Calculated properties

Crystal & System & Method & Remark & H − H(separated reactants) at 298 K [kJ mol⁻¹] \\
\hline
product-side complex on the gas-phase ligand-exchange pathway from MoF6 + AlCl3 to MoClF5 + AlCl2F & multiplicity: singlet & r2SCAN-D4//ωB97X-D3(BJ) & not checked against measurements & -71.7 \\